DFT results

When Ga2AuTi (P4/mmm, No. 123) is calculated with HSE06, the lowest optical phonon at the zone centre (negative if imaginary) is 84.40 cm⁻¹.